Relaxed structures from a DFT study of these cases:
- an O vacancy with added N near the interface of SiO2 on Si0.75Ge0.25(001) strained to Si
- an O vacancy near the interface of SiO2 on Si0.75Ge0.25(001) strained to Si

They can include metastable forms and reference structures, such as a clean host or a free molecule. Learned potentials proposed many of the starting structures, and made any amorphous part.

A periodic cell (Ge20H6NO68Si113, charge +1), relaxed in r2SCAN:
208
Lattice="10.8886 0 0 0 10.8886 0 0.5327 0.1803 30.2467" pbc="T T T"
O 2.826 8.201 0.128
O 8.337 2.711 0.236
Si 4.43 4.12 0.627
Si 1.666 7.11 0.575
Si 3.951 9.322 0.596
Si 1.293 1.29 0.697
Si 7.469 7.377 0.744
Si 9.159 9.104 0.735
Si 7.264 1.564 0.751
Si 9.448 3.781 0.826
Si 2.824 5.418 1.82
Si 2.841 0.041 1.945
Si 5.592 8.204 1.917
Si 5.701 2.77 2.044
Si 8.332 5.525 1.958
Si 0.112 8.207 1.956
Si 8.306 10.85 2.082
Si 0.056 2.61 2.165
Si 4.214 6.776 3.234
Si 4.227 1.403 3.303
Si 1.513 4.075 3.294
Si 1.488 9.557 3.327
Si 7.014 4.15 3.389
Si 9.715 6.807 3.36
Si 6.862 9.55 3.385
Si 9.626 1.278 3.506
Si 2.884 8.169 4.635
Si 2.887 2.761 4.682
Ge 0.153 5.409 4.739
Ge 5.539 5.445 4.722
Si 8.306 8.187 4.687
Si 8.324 2.754 4.768
Ge 0.139 10.822 4.825
Ge 5.518 10.908 4.766
Ge 1.536 1.401 6.128
Si 4.196 4.075 6.134
Ge 1.547 6.828 6.111
Ge 6.953 6.838 6.118
Si 4.168 9.497 6.119
Ge 6.939 1.403 6.155
Si 9.677 4.059 6.161
Si 9.618 9.475 6.168
Si 0.143 2.727 7.538
Si 5.551 2.749 7.522
Si 2.877 5.437 7.524
Si 8.31 5.43 7.494
Si 11.009 8.147 7.505
Si 5.556 8.188 7.506
Si 2.856 10.872 7.505
Si 8.299 10.879 7.527
Si 4.199 1.368 8.853
Si 9.653 1.366 8.885
Si 1.522 4.064 8.89
Si 6.951 4.078 8.861
Si 4.213 6.826 8.885
Si 9.652 6.79 8.858
Si 1.482 9.515 8.851
Si 6.93 9.52 8.879
Si 8.307 2.744 10.243
Si 2.851 8.204 10.236
Si 8.31 8.156 10.218
Si 2.887 2.711 10.256
Ge 5.584 5.432 10.26
Ge 11.002 5.412 10.253
Ge 10.993 10.843 10.268
Ge 5.535 10.889 10.251
Ge 1.489 6.838 11.643
Ge 1.532 1.331 11.665
Ge 6.939 1.383 11.654
Si 4.226 4.058 11.652
Si 9.639 4.066 11.664
Ge 6.982 6.819 11.682
Si 4.162 9.548 11.659
Si 9.609 9.472 11.651
Si 10.997 2.684 12.982
Si 2.888 5.45 12.976
Si 5.556 8.224 12.976
Si 8.249 10.815 13.005
Si 5.583 2.75 13.074
Si 8.354 5.439 13.094
Si 10.949 8.143 13.054
Si 2.838 10.841 13.136
Si 9.651 1.264 14.285
Si 1.475 4.087 14.263
Si 4.239 6.858 14.31
Si 4.249 1.351 14.445
Si 7.026 4.056 14.442
Si 6.878 9.503 14.413
Si 9.642 6.831 14.524
Si 1.436 9.399 14.457
Si 3.149 3.097 15.546
Si 8.396 2.62 15.716
Ge 5.605 5.506 15.714
Si 10.974 10.84 15.712
Ge 11.117 5.408 15.799
Si 2.837 8.015 15.793
Si 8.204 8.195 15.852
Ge 5.567 10.881 15.881
N 4.158 4.338 16.189
O 1.161 1.067 16.361
Si 10.052 3.678 17.003
Si 7.201 1.206 17.143
Si 3.933 9.6 17.09
Si 9.355 9.812 17.163
O 2.462 3.004 17.335
Si 1.852 6.39 17.268
Si 0.906 2.213 17.48
Ge 6.753 7.054 17.462
Si 3.432 4.494 17.714
H 2.954 10.528 17.723
O 8.292 10.973 17.714
O 6.451 2.158 18.257
H 9.596 4.06 18.353
O 9.974 8.982 18.442
O 1.04 7.124 18.483
Si 5.266 8.547 18.628
O 4.638 4.194 18.765
O 0.586 1.435 18.853
O 7.337 4.488 19.127
O 9.47 6.428 19.121
Si 6.076 3.462 19.156
Si 10.559 7.644 19.176
Si 7.893 6.02 19.367
O 5.915 9.808 19.473
O 4.645 7.522 19.757
Si 10.987 1.244 20.396
O 9.372 1.145 20.633
O 5.829 2.97 20.652
O 10.973 8.083 20.672
O 0.719 10.717 20.901
O 7.729 6.298 20.967
Si 5.651 10.356 20.987
O 4.611 0.698 21.106
O 0.632 2.559 21.128
O 3.237 2.893 21.291
Si 4.537 7.623 21.385
Si 4.69 2.256 21.549
O 7.061 10.902 21.52
Si 10.93 9.411 21.603
O 1.609 4.927 21.68
Si 8.614 0.274 21.8
O 3.011 7.256 21.761
O 5 9.119 21.815
Si 1.801 3.317 21.931
O 9.364 9.731 21.872
O 5.485 6.57 22.142
Si 6.994 6.062 22.404
Si 2.323 6.055 22.603
O 6.99 4.499 22.845
O 0.805 9.136 22.989
O 5.198 2.486 23.065
O 8.743 1.028 23.213
O 1.615 2.836 23.449
O 3.48 5.236 23.379
O 7.646 6.939 23.596
O 1.321 6.668 23.698
Si 6.218 3.478 23.856
H 2.075 3.272 24.176
Si 0.637 8.051 24.18
O 9.974 7.749 24.406
Si 8.133 1.209 24.699
O 7.231 2.554 24.701
O 5.378 4.379 24.905
Si 3.954 5.129 24.913
Si 8.56 7.205 24.912
O 7.25 10.783 25.099
O 4.078 6.599 25.55
O 1.298 8.605 25.525
O 2.793 4.216 25.587
O 9.381 1.435 25.699
O 8.736 5.802 25.714
O 7.951 8.345 25.894
O 5.447 8.864 25.944
H 2.791 10.59 26.015
Si 6.907 9.565 26.13
O 0.776 2.715 26.406
Si 4.554 7.694 26.648
Si 2.123 9.444 26.639
Si 10.169 2.242 26.854
Si 2.054 3.577 26.879
O 9.343 3.602 27.189
Si 8.971 5.185 27.196
O 3.242 8.422 27.258
O 3.125 2.613 27.601
O 5.275 4.183 27.648
O 6.96 10.214 27.62
O 1.658 4.803 27.841
O 5.404 6.867 27.764
O 1.098 9.982 27.769
O 10.19 6.023 27.891
O 5.403 1.47 27.952
O 7.603 5.377 28.028
O 10.338 1.197 28.087
Si 4.587 2.832 28.25
Si 6.024 5.471 28.32
Si 6.176 0.248 28.696
Si 0.58 5.553 28.778
Si 11.024 10.786 28.788
O 9.925 9.758 29.405
O 1.362 6.771 29.498
O 5.12 10.202 29.5
H 7.73 7.319 29.555
O 7.235 0.938 29.695
O 4.455 3.117 29.841
O 10.914 4.481 29.843
O 5.783 5.381 29.929
H 2.36 2.432 29.976
O 0.964 0.37 30.088

A periodic cell (Ge20H6NO68Si113, net moment 1 μB), relaxed in r2SCAN:
208
Lattice="10.8886 0 0 0 10.8886 0 0.5327 0.1803 30.2467" pbc="T T T"
O 2.824 8.21 0.145
O 8.337 2.722 0.24
Si 4.416 4.121 0.63
Si 1.665 7.115 0.584
Si 3.944 9.33 0.626
Si 1.294 1.289 0.699
Si 9.157 9.112 0.748
Si 7.264 1.574 0.752
Si 9.448 3.793 0.831
Si 7.465 7.39 0.755
Si 2.826 5.429 1.831
Si 5.594 8.219 1.935
Si 2.841 0.056 1.963
Si 5.702 2.782 2.044
Si 8.333 5.538 1.963
Si 0.114 8.219 1.962
Si 8.311 10.866 2.088
Si 0.063 2.624 2.164
Si 4.218 6.789 3.248
Si 4.236 1.419 3.311
Si 1.518 4.089 3.302
Si 1.488 9.572 3.338
Si 7.016 4.164 3.391
Si 9.719 6.821 3.364
Si 6.87 9.568 3.395
Si 9.635 1.295 3.511
Si 2.892 8.192 4.644
Si 2.903 2.784 4.688
Ge 0.163 5.431 4.745
Ge 5.552 5.465 4.734
Si 8.32 8.208 4.694
Ge 5.531 0.043 4.775
Si 8.336 2.777 4.772
Ge 0.151 10.846 4.837
Ge 1.558 1.428 6.133
Si 4.211 4.093 6.147
Ge 1.555 6.855 6.116
Ge 6.969 6.861 6.126
Si 4.182 9.522 6.127
Ge 6.955 1.427 6.162
Si 9.69 4.085 6.167
Si 9.634 9.496 6.176
Si 0.17 2.761 7.538
Si 5.577 2.775 7.538
Si 2.891 5.47 7.524
Si 8.332 5.461 7.504
Si 0.139 8.177 7.52
Si 5.577 8.219 7.509
Si 2.882 10.907 7.515
Si 8.321 10.906 7.53
Si 4.228 1.396 8.875
Si 9.688 1.395 8.875
Si 1.538 4.111 8.896
Si 6.982 4.109 8.874
Si 9.669 6.823 8.877
Si 4.232 6.854 8.878
Si 1.507 9.553 8.856
Si 6.952 9.551 8.885
Si 8.365 2.777 10.237
Si 2.886 8.242 10.227
Si 8.325 8.194 10.235
Si 2.917 2.769 10.252
Ge 5.605 5.471 10.256
Ge 11.022 5.457 10.279
Ge 5.581 10.921 10.277
Ge 11.021 10.885 10.271
Ge 1.561 1.396 11.646
Ge 1.519 6.903 11.645
Ge 7.016 1.423 11.654
Si 4.261 4.104 11.661
Si 9.667 4.093 11.693
Ge 6.989 6.85 11.693
Si 9.635 9.517 11.656
Si 4.207 9.556 11.668
Si 11.062 2.739 13.014
Si 5.659 2.797 13.049
Si 2.922 5.515 12.97
Si 5.581 8.233 13.031
Si 8.309 10.864 13.038
Si 8.338 5.458 13.098
Si 10.975 8.203 13.058
Si 2.887 10.907 13.073
Si 9.701 1.339 14.332
Si 1.55 4.164 14.283
Si 4.328 1.391 14.369
Si 4.21 6.898 14.381
Si 1.471 9.538 14.398
Si 6.915 9.55 14.436
Si 6.996 4.11 14.512
Si 9.656 6.832 14.475
Si 3.327 3.18 15.41
Si 2.795 8.172 15.747
Si 8.432 2.693 15.755
Ge 11.124 5.477 15.775
Ge 5.564 5.58 15.839
Si 8.261 8.195 15.815
Si 11.069 10.935 15.75
Ge 5.603 10.953 15.897
O 1.229 1.128 16.48
Si 10.132 3.723 17.006
Si 3.97 9.655 17.09
Si 9.463 9.775 17.122
Si 7.326 1.178 17.164
Si 1.841 6.542 17.172
Ge 6.809 7.095 17.472
Si 3.398 3.912 17.612
N 3.047 5.513 17.623
O 8.37 10.893 17.626
Si 0.885 2.195 17.682
H 3.038 10.591 17.778
O 4.888 3.637 18.23
O 2.265 2.866 18.254
H 9.626 4.172 18.314
O 1.016 7.211 18.424
O 6.845 1.936 18.524
O 9.949 8.984 18.469
Si 5.292 8.559 18.628
O 11.049 1.268 18.807
Si 6.212 3.313 19.091
O 7.37 4.461 19.084
O 9.474 6.425 19.158
Si 10.559 7.647 19.174
Si 7.901 5.992 19.351
O 5.942 9.807 19.502
O 4.686 7.529 19.759
Si 10.815 1.208 20.399
O 5.74 3.112 20.61
O 10.955 8.071 20.687
O 9.228 1.13 20.76
O 7.672 6.272 20.948
O 0.608 10.725 20.949
O 4.609 0.763 21.011
O 0.57 2.548 21.003
Si 5.591 10.372 20.99
O 3.177 2.913 21.302
Si 4.49 7.644 21.367
Si 4.65 2.311 21.49
Si 10.864 9.389 21.62
O 1.52 4.92 21.671
O 2.97 7.225 21.714
O 6.964 10.842 21.677
O 4.841 9.173 21.793
Si 8.528 0.202 21.898
Si 1.704 3.301 21.858
O 9.288 9.662 21.909
O 5.463 6.654 22.188
Si 6.956 6.081 22.394
Si 2.274 6.038 22.563
O 6.938 4.523 22.857
O 5.179 2.488 23.014
O 0.756 9.134 23.004
O 8.727 0.933 23.317
O 3.438 5.227 23.346
O 1.464 2.807 23.375
O 7.655 6.936 23.584
O 1.304 6.665 23.687
Si 6.171 3.476 23.835
H 1.938 3.229 24.1
Si 0.622 8.041 24.184
O 9.968 7.736 24.46
O 7.186 2.556 24.689
Si 8.07 1.202 24.758
O 5.311 4.347 24.897
Si 3.897 5.114 24.881
Si 8.537 7.201 24.915
O 7.16 10.801 25.17
O 4.031 6.573 25.549
O 1.298 8.598 25.524
O 2.728 4.208 25.554
O 8.701 5.802 25.733
O 9.297 1.441 25.785
O 7.91 8.344 25.89
O 5.401 8.842 25.96
H 2.8 10.572 26.037
Si 6.857 9.547 26.158
O 0.744 2.701 26.419
Si 4.512 7.664 26.649
Si 2.11 9.431 26.646
Si 10.138 2.248 26.895
Si 2.027 3.575 26.863
O 9.338 3.623 27.233
Si 8.96 5.204 27.216
O 3.208 8.393 27.278
O 3.119 2.628 27.582
O 5.294 4.166 27.651
O 6.923 10.17 27.661
O 1.638 4.802 27.83
O 5.375 6.846 27.761
O 1.08 9.988 27.767
O 10.184 6.048 27.899
O 5.384 1.461 27.961
O 10.335 1.212 28.132
O 7.599 5.399 28.059
Si 4.576 2.831 28.248
Si 6.015 5.466 28.326
Si 6.161 0.245 28.716
Si 0.576 5.563 28.777
Si 11.021 10.785 28.804
O 9.919 9.758 29.414
O 1.371 6.772 29.5
O 5.1 10.224 29.535
H 7.719 7.341 29.566
O 7.233 0.949 29.694
O 4.433 3.126 29.838
O 10.91 4.493 29.844
O 5.766 5.385 29.933
H 2.346 2.413 29.954
O 0.971 0.347 30.107

A periodic cell (Ge20H6NO68Si113, net moment 1 μB), relaxed in r2SCAN:
208
Lattice="10.8886 0 0 0 10.8886 0 0.5327 0.1803 30.2467" pbc="T T T"
O 2.821 8.21 0.137
O 8.33 2.724 0.229
Si 4.413 4.126 0.617
Si 1.662 7.116 0.58
Si 3.942 9.331 0.616
Si 1.293 1.293 0.688
Si 7.258 1.576 0.745
Si 7.463 7.396 0.748
Si 9.156 9.119 0.741
Si 9.443 3.795 0.818
Si 2.823 5.431 1.827
Si 5.59 8.222 1.929
Si 2.838 0.058 1.953
Si 5.695 2.786 2.037
Si 8.33 5.542 1.954
Si 0.11 8.222 1.958
Si 8.306 10.87 2.084
Si 0.055 2.624 2.153
Si 4.214 6.794 3.245
Si 4.227 1.422 3.306
Si 1.509 4.088 3.296
Si 1.485 9.579 3.333
Si 7.01 4.17 3.384
Si 9.711 6.825 3.36
Si 6.863 9.572 3.392
Si 9.628 1.302 3.508
Si 2.887 8.197 4.641
Si 2.887 2.781 4.686
Ge 0.153 5.432 4.74
Ge 5.548 5.47 4.732
Si 8.311 8.211 4.692
Ge 5.522 0.046 4.772
Si 8.327 2.783 4.769
Ge 0.145 10.853 4.833
Ge 1.544 1.43 6.148
Si 4.198 4.095 6.133
Ge 1.546 6.859 6.11
Ge 6.96 6.869 6.132
Si 4.173 9.527 6.129
Ge 6.945 1.434 6.159
Si 9.678 4.092 6.169
Si 9.627 9.504 6.17
Si 5.558 2.78 7.528
Si 2.882 5.469 7.513
Si 8.322 5.467 7.514
Si 5.566 8.227 7.519
Si 11.018 8.182 7.513
Si 2.873 10.904 7.527
Si 8.312 10.913 7.525
Si 0.15 2.77 7.551
Si 4.221 1.404 8.878
Si 9.658 1.403 8.888
Si 1.529 4.123 8.898
Si 6.951 4.116 8.87
Si 4.218 6.846 8.875
Si 9.666 6.838 8.88
Si 1.497 9.541 8.866
Si 6.948 9.566 8.889
Si 8.308 2.782 10.245
Si 2.87 8.211 10.238
Si 8.317 8.204 10.239
Si 2.907 2.779 10.253
Ge 5.587 5.476 10.269
Ge 11.023 5.478 10.286
Ge 5.58 10.938 10.286
Ge 11.01 10.889 10.265
Ge 1.551 1.401 11.637
Si 4.217 9.531 11.637
Ge 6.965 1.456 11.717
Si 4.237 4.111 11.68
Si 9.624 4.122 11.652
Ge 1.527 6.882 11.708
Ge 6.978 6.862 11.694
Si 9.627 9.532 11.659
Si 11.012 2.768 12.946
Si 5.571 8.23 13.042
Si 2.906 10.885 13.021
Si 8.305 10.884 13.049
Si 5.595 2.84 13.13
Si 2.928 5.481 13.055
Si 8.319 5.468 13.095
Si 10.973 8.232 13.075
Si 9.703 1.39 14.315
Si 1.479 4.104 14.288
Si 4.267 1.348 14.393
Si 4.248 6.887 14.428
Si 1.505 9.576 14.395
Si 6.918 9.568 14.434
Si 9.647 6.852 14.462
Si 6.967 4.183 14.55
Si 2.747 2.627 15.591
Si 11.158 0.18 15.713
Si 8.406 2.718 15.737
Si 2.8 8.181 15.744
Ge 11.096 5.484 15.763
Si 8.335 8.288 15.802
Ge 5.608 10.953 15.911
Ge 5.609 5.653 15.957
O 1.396 1.467 16.389
Si 10.044 3.785 17.027
Si 1.855 6.517 17.126
Si 3.969 9.655 17.098
Si 9.562 9.865 17.105
Si 7.344 1.198 17.169
Ge 6.886 7.216 17.446
N 3.08 5.466 17.471
Si 3.331 3.848 17.555
O 8.436 10.944 17.624
Si 0.826 2.343 17.775
H 3.027 10.608 17.759
O 4.835 3.518 18.122
H 9.518 4.209 18.334
O 2.163 3 18.424
O 1.056 7.138 18.425
O 10.068 9.012 18.406
O 6.883 1.976 18.527
Si 5.327 8.589 18.617
O 11.07 1.226 18.756
Si 6.163 3.342 19.029
O 7.27 4.544 19.017
O 9.474 6.461 19.129
Si 10.6 7.645 19.135
Si 7.886 6.048 19.314
O 5.967 9.839 19.495
O 4.738 7.537 19.74
Si 10.814 1.188 20.365
O 5.666 3.18 20.548
O 9.229 1.108 20.721
O 10.979 8.073 20.653
O 0.549 2.549 20.943
O 7.684 6.287 20.924
O 0.619 10.72 20.923
O 4.627 0.787 20.977
Si 5.598 10.39 20.979
O 3.143 2.882 21.329
Si 4.509 7.653 21.344
Si 4.639 2.333 21.46
O 1.518 4.926 21.629
Si 10.874 9.381 21.593
O 2.988 7.217 21.673
O 6.967 10.845 21.685
Si 1.666 3.306 21.829
O 4.832 9.191 21.767
Si 8.536 0.193 21.879
O 9.296 9.652 21.875
O 5.481 6.677 22.184
Si 6.974 6.096 22.372
Si 2.284 6.037 22.525
O 6.953 4.537 22.83
O 5.207 2.498 22.968
O 0.76 9.135 22.981
O 8.754 0.926 23.294
O 1.364 2.839 23.344
O 3.44 5.219 23.314
O 1.319 6.67 23.65
O 7.68 6.944 23.563
Si 6.187 3.484 23.803
H 1.846 3.243 24.074
Si 0.637 8.041 24.161
O 9.989 7.73 24.455
O 7.205 2.56 24.65
Si 8.086 1.205 24.731
Si 3.901 5.113 24.849
O 5.314 4.341 24.865
Si 8.551 7.205 24.902
O 7.171 10.808 25.149
O 2.728 4.218 25.532
O 4.045 6.574 25.514
O 1.323 8.603 25.494
O 8.7 5.806 25.724
O 9.308 1.446 25.761
O 7.925 8.354 25.87
O 5.413 8.843 25.936
H 2.809 10.579 26.038
Si 6.866 9.554 26.138
O 0.751 2.707 26.398
Si 4.523 7.661 26.62
Si 2.12 9.429 26.632
Si 2.033 3.583 26.845
Si 10.147 2.25 26.876
O 9.344 3.624 27.216
Si 8.965 5.204 27.205
O 3.22 8.387 27.255
O 3.125 2.634 27.561
O 5.304 4.163 27.634
O 6.924 10.176 27.642
O 5.386 6.841 27.731
O 1.642 4.804 27.819
O 1.08 9.972 27.751
O 10.19 6.048 27.885
O 5.382 1.459 27.952
O 10.346 1.208 28.108
O 7.606 5.395 28.053
Si 4.579 2.833 28.233
Si 6.02 5.465 28.31
Si 6.161 0.244 28.704
Si 0.578 5.562 28.767
Si 11.028 10.782 28.786
O 9.923 9.764 29.407
O 1.37 6.769 29.495
O 5.102 10.217 29.522
H 7.715 7.347 29.559
O 7.229 0.947 29.687
O 4.432 3.132 29.822
O 10.905 4.491 29.829
O 5.76 5.39 29.916
H 2.346 2.427 29.952
O 0.985 0.351 30.082

A periodic cell (Ge20H6NO68Si113, charge -1), relaxed in r2SCAN:
208
Lattice="10.8886 0 0 0 10.8886 0 0.5327 0.1803 30.2467" pbc="T T T"
O 2.832 8.216 0.14
O 8.345 2.729 0.236
Si 4.425 4.122 0.629
Si 1.672 7.121 0.581
Si 3.95 9.336 0.631
Si 1.305 1.292 0.694
Si 7.274 1.579 0.75
Si 9.455 3.801 0.832
Si 7.477 7.398 0.757
Si 9.169 9.118 0.752
Si 2.836 5.435 1.825
Si 5.606 8.227 1.935
Si 2.852 0.066 1.965
Si 5.715 2.789 2.043
Si 8.346 5.547 1.966
Si 0.127 8.226 1.963
Si 8.323 10.875 2.087
Si 0.074 2.629 2.159
Si 4.229 6.797 3.244
Si 4.249 1.431 3.313
Si 1.532 4.097 3.299
Si 1.5 9.582 3.339
Si 7.029 4.173 3.389
Si 9.732 6.831 3.367
Si 6.883 9.578 3.396
Si 9.647 1.305 3.51
Si 2.909 8.204 4.643
Si 2.923 2.802 4.69
Ge 0.181 5.443 4.745
Ge 5.568 5.477 4.728
Si 8.336 8.222 4.697
Ge 5.549 0.058 4.776
Si 8.352 2.789 4.771
Ge 0.166 10.859 4.837
Ge 1.576 1.445 6.128
Ge 1.574 6.87 6.117
Ge 6.982 6.872 6.122
Si 4.198 9.537 6.125
Ge 6.974 1.443 6.165
Si 4.236 4.114 6.152
Si 9.708 4.097 6.165
Si 9.652 9.512 6.18
Si 0.193 2.778 7.536
Si 5.604 2.796 7.544
Si 2.917 5.494 7.528
Si 8.351 5.476 7.498
Si 0.162 8.197 7.524
Si 5.596 8.234 7.506
Si 2.902 10.928 7.51
Si 8.343 10.927 7.535
Si 4.25 1.416 8.871
Si 9.716 1.415 8.88
Si 1.569 4.124 8.889
Si 7.017 4.126 8.885
Si 9.689 6.836 8.868
Si 4.249 6.888 8.889
Si 1.529 9.583 8.859
Si 6.972 9.565 8.878
Ge 5.626 5.491 10.249
Si 8.351 8.213 10.226
Si 2.909 8.294 10.243
Si 2.94 2.783 10.256
Si 8.412 2.799 10.258
Ge 11.053 5.471 10.26
Ge 5.6 10.935 10.265
Ge 11.049 10.913 10.285
Ge 7.041 1.427 11.635
Ge 1.527 6.935 11.621
Ge 1.59 1.418 11.673
Si 4.283 4.124 11.654
Si 9.748 4.109 11.711
Ge 7.011 6.874 11.675
Si 9.661 9.533 11.655
Si 4.223 9.621 11.701
Si 2.931 5.561 12.93
Si 5.692 2.796 13.017
Si 5.599 8.26 13.012
Si 8.334 10.879 13.033
Si 2.917 0.09 13.15
Si 0.261 2.778 13.082
Si 8.392 5.487 13.052
Si 10.999 8.225 13.064
Si 9.74 1.338 14.332
Si 1.682 4.217 14.343
Si 4.249 6.903 14.335
Si 4.335 1.536 14.445
Si 7.064 4.129 14.408
Si 1.507 9.527 14.43
Si 6.93 9.558 14.424
Si 9.664 6.853 14.469
Si 3.566 3.462 15.582
Si 8.439 2.707 15.711
Ge 5.415 5.321 15.682
Ge 11.133 5.487 15.755
Si 2.82 8.109 15.768
Si 8.204 8.151 15.834
Si 11.043 10.883 15.775
Ge 5.586 10.961 15.85
O 1.187 1.07 16.525
Si 10.136 3.722 16.974
Si 7.275 1.209 17.098
Si 3.979 9.648 17.071
Si 9.374 9.767 17.143
Si 1.767 6.538 17.239
Ge 6.684 6.957 17.395
O 8.314 10.935 17.59
Si 0.833 2.151 17.704
H 3.037 10.584 17.745
Si 3.255 3.903 17.815
N 2.777 5.462 17.935
H 9.607 4.191 18.269
O 0.878 7.391 18.328
O 6.729 1.963 18.433
O 2.184 2.755 18.383
O 4.742 3.7 18.495
Si 5.271 8.511 18.607
O 9.765 9.037 18.562
O 10.925 1.245 18.806
Si 6.15 3.293 19.144
O 7.329 4.419 19.137
O 9.399 6.427 19.127
Si 10.441 7.684 19.165
Si 7.83 5.97 19.327
O 5.933 9.737 19.524
O 4.638 7.495 19.743
Si 10.765 1.162 20.399
O 5.82 2.961 20.685
O 10.873 8.029 20.695
O 9.185 1.094 20.792
O 7.638 6.264 20.941
O 0.564 10.673 20.931
O 0.567 2.468 21.028
Si 5.569 10.296 21.008
O 4.576 0.681 21.072
O 3.198 2.869 21.316
Si 4.45 7.583 21.347
Si 4.657 2.234 21.529
Si 10.829 9.348 21.623
O 1.498 4.846 21.681
O 2.927 7.171 21.703
O 6.934 10.773 21.714
O 4.819 9.097 21.811
Si 8.493 0.168 21.928
Si 1.711 3.229 21.857
O 9.269 9.639 21.977
O 5.414 6.579 22.169
Si 6.922 6.047 22.377
Si 2.241 5.983 22.553
O 6.923 4.491 22.858
O 0.758 9.089 22.992
O 5.154 2.444 23.067
O 8.687 0.932 23.333
O 3.413 5.195 23.349
O 1.493 2.74 23.384
O 7.6 6.91 23.582
O 1.268 6.612 23.68
Si 6.154 3.456 23.847
H 1.974 3.177 24.093
Si 0.596 7.996 24.165
O 9.934 7.713 24.422
O 7.174 2.56 24.726
Si 8.053 1.204 24.777
O 5.303 4.349 24.9
Si 3.886 5.107 24.875
Si 8.505 7.184 24.893
O 7.143 10.803 25.195
O 4.02 6.572 25.535
O 1.255 8.542 25.524
O 2.725 4.203 25.565
O 8.691 5.793 25.725
O 9.291 1.437 25.795
O 7.894 8.332 25.876
O 5.388 8.842 25.971
H 2.763 10.528 25.976
Si 6.848 9.537 26.165
O 0.743 2.698 26.434
Si 4.496 7.656 26.641
Si 2.079 9.401 26.617
Si 10.134 2.248 26.901
Si 2.029 3.57 26.872
O 9.334 3.624 27.235
Si 8.959 5.206 27.209
O 3.186 8.381 27.265
O 3.125 2.623 27.587
O 5.304 4.158 27.648
O 1.066 9.988 27.739
O 6.927 10.151 27.673
O 1.646 4.8 27.839
O 5.36 6.837 27.753
O 10.191 6.047 27.883
O 5.393 1.455 27.956
O 10.332 1.213 28.14
O 7.6 5.41 28.055
Si 4.585 2.825 28.247
Si 6.015 5.465 28.32
Si 6.17 0.242 28.718
Si 0.579 5.569 28.773
Si 11.028 10.785 28.797
O 9.932 9.758 29.415
O 1.371 6.781 29.495
O 5.103 10.23 29.538
H 7.734 7.347 29.566
O 7.243 0.953 29.689
O 4.448 3.122 29.837
O 10.907 4.503 29.839
O 5.77 5.386 29.926
H 2.355 2.423 29.954
O 1.001 0.346 30.085
